Calculated properties

Formula	Space group	Theory	Remark	Result
AgCu₅Zn₄	P4/mmm	SevenNet-0 (machine-learned potential)	-	modulus of rigidity (Hill average) 12.91 GPa; Young's modulus (Voigt–Reuss–Hill average) 37.28 GPa; C11 110.3 GPa; C12 109.6 GPa; C13 108.5 GPa; C33 114.6 GPa
Cd₂Sn₂AsP₃	Fmm2	SevenNet-0 (machine-learned potential)	-	modulus of rigidity (Hill average) 17.55 GPa; Young's modulus (Voigt–Reuss–Hill average) 47.39 GPa; highest Γ-point phonon frequency of the simulation cell 298.0 cm^-1; mixing enthalpy with respect to P4̄m2 CdSnAs₂ and P4̄m2 CdSnP₂ -4.427 meV per atom; νH 0.350; longitudinal sound velocity vl (polycrystalline) 3.955 km s⁻¹
FeAuSb₄	P2/m	SevenNet-l3i5 (machine-learned potential)	-	modulus of rigidity (Hill average) 19.27 GPa; Young's modulus (Voigt–Reuss–Hill average) 53.43 GPa; νH 0.387; longitudinal sound velocity vl (polycrystalline) 3.460 km s⁻¹; transverse sound velocity vt of the polycrystalline aggregate 1.487 km s⁻¹; θD^el 174.6 K
Sc2Ag3	I4/mmm	PET-OMat-S (machine-learned potential)	-	modulus of rigidity (Hill average) 30.62 GPa; Young's modulus (Voigt–Reuss–Hill average) 81.47 GPa; C11 97.76 GPa; C12 75.96 GPa; C13 64.06 GPa; C33 116.0 GPa
Fe3N2	Pnma	SevenNet-l3i5 (machine-learned potential)	-	modulus of rigidity (Hill average) 50.78 GPa; Young's modulus (Voigt–Reuss–Hill average) 139.9 GPa; νH 0.378; longitudinal sound velocity vl (polycrystalline) 5.938 km s⁻¹; transverse sound velocity vt of the polycrystalline aggregate 2.634 km s⁻¹; θD^el 427.5 K
Sr₂CaPbS₄	P2/m	PET-OMat-S (machine-learned potential)	-	modulus of rigidity (Hill average) 32.31 GPa; Young's modulus (Voigt–Reuss–Hill average) 79.98 GPa; νH 0.238
Mo₃Si₅C₈	R3m	MACE-MPA-0 (machine-learned potential)	-	modulus of rigidity (Hill average) 99.55 GPa; Young's modulus (Voigt–Reuss–Hill average) 252.0 GPa; C11 326.5 GPa; C12 90.04 GPa; C13 110.5 GPa; C33 339.9 GPa
W₂Mo₄NbCrC₈	Cm	MACE-MPA-0 (machine-learned potential)	-	modulus of rigidity (Hill average) 161.9 GPa; Young's modulus (Voigt–Reuss–Hill average) 425.5 GPa; highest Γ-point phonon frequency of the simulation cell 634.1 cm^-1; mixing enthalpy with respect to Imm2 WMo₂CrC₄ and Imm2 WMo₂NbC₄ 1.766 meV per atom; νH 0.314; longitudinal sound velocity vl (polycrystalline) 7.720 km s⁻¹
SrPd₃CuAg	P6₃/mmc	MACE-MPA-0 (machine-learned potential)	-	modulus of rigidity (Hill average) 40.67 GPa; Young's modulus (Voigt–Reuss–Hill average) 105.4 GPa; highest Γ-point phonon frequency of the simulation cell 235.5 cm^-1; mixing enthalpy with respect to P6/mmm SrPd₃Cu₂ and P6/mmm SrPd₃Ag₂ 25.36 meV per atom; νH 0.295; longitudinal sound velocity vl (polycrystalline) 4.106 km s⁻¹
Ba₃Pd₂Zn₄	C2/m	PET-OMat-S (machine-learned potential)	-	modulus of rigidity (Hill average) 11.32 GPa; Young's modulus (Voigt–Reuss–Hill average) 30.54 GPa; νH 0.348; longitudinal sound velocity vl (polycrystalline) 2.887 km s⁻¹; transverse sound velocity vt of the polycrystalline aggregate 1.392 km s⁻¹; θD^el 153.4 K
SrPd₂Al	R3̄m	PET-OMat-S (machine-learned potential)	-	modulus of rigidity (Hill average) 22.56 GPa; Young's modulus (Voigt–Reuss–Hill average) 59.38 GPa; C11 102.2 GPa; C12 46.02 GPa; C13 32.58 GPa; C33 70.63 GPa
Lu₅ScIrO₁₂	P1	HSE	-	modulus of rigidity (Hill average) 74.89 GPa; Young's modulus (Voigt–Reuss–Hill average) 194.8 GPa; max. atomic spin moment ms 1.464 Bohr magnetons; mixing enthalpy with respect to R3̄ Sc₆IrO₁₂ and R3̄ Lu₆IrO₁₂ 2.335 meV per atom; νH 0.300; longitudinal sound velocity vl (polycrystalline) 5.388 km s⁻¹
Zn₃AsPO₈	P1	SevenNet-l3i5 (machine-learned potential)	-	modulus of rigidity (Hill average) 32.03 GPa; Young's modulus (Voigt–Reuss–Hill average) 83.16 GPa; highest Γ-point phonon frequency of the simulation cell 1049 cm^-1; νH 0.298; longitudinal sound velocity vl (polycrystalline) 4.995 km s⁻¹; transverse sound velocity vt of the polycrystalline aggregate 2.679 km s⁻¹
NiPd3Ti4	Cm	EAM (force field)	doubtful	modulus of rigidity (Hill average) 35.25 GPa; Young's modulus (Voigt–Reuss–Hill average) 96.99 GPa; highest Γ-point phonon frequency of the simulation cell 287.4 cm^-1; νH 0.376; longitudinal sound velocity vl (polycrystalline) 4.916 km s⁻¹; transverse sound velocity vt of the polycrystalline aggregate 2.194 km s⁻¹
Sr₂RhAgN	P4/mmm	MACE-MPA-0 (machine-learned potential)	-	modulus of rigidity (Hill average) 25.69 GPa; Young's modulus (Voigt–Reuss–Hill average) 65.58 GPa; C11 80.34 GPa; C12 7.50 GPa; C13 32.98 GPa; C33 184.0 GPa
Ga4AlAs5	Imm2	MACE-MPA-0 (machine-learned potential)	-	modulus of rigidity (Hill average) 33.74 GPa; Young's modulus (Voigt–Reuss–Hill average) 86.91 GPa; νH 0.288; calculated Vickers hardness (empirical relation) 5.094 GPa; longitudinal sound velocity vl (polycrystalline) 4.863 km s⁻¹; transverse sound velocity vt of the polycrystalline aggregate 2.653 km s⁻¹